DFT results

trigonal ZnTiTeO6 (P-31c) by r²SCAN → phonon cut-off frequency ν_max 742 1/cm, frequency of the uppermost LO branch as q → 0 742 1/cm, average phonon frequency 388 1/cm, ΘD from the first moment of the phonon DOS 744 K, largest phonon band gap 15 1/cm, ZPE 72.1 meV per atom
tetragonal CsBa2SnS4Cl (I4/mcm) by r²SCAN+rVV10 → phonon cut-off frequency ν_max 407 1/cm, frequency of the uppermost LO branch as q → 0 407 1/cm, average phonon frequency 147 1/cm, ΘD from the first moment of the phonon DOS 283 K, largest phonon band gap 144 1/cm, ZPE 27.4 meV per atom
trigonal K2PtC2 (P-3m1) by r²SCAN → phonon cut-off frequency ν_max 1852 1/cm, average phonon frequency 322 1/cm, ΘD from the first moment of the phonon DOS 619 K, largest phonon band gap 1144 1/cm, ZPE 60.0 meV per atom, specific heat at constant volume at 298 K 0.346 J/(g K)
tetragonal CrCoPt2 (P4/mmm) by r²SCAN → phonon cut-off frequency ν_max 285 1/cm, average phonon frequency 162 1/cm, ΘD from the first moment of the phonon DOS 312 K, largest phonon band gap 21 1/cm, ZPE 30.2 meV per atom, specific heat at constant volume at 298 K 0.188 J/(g K)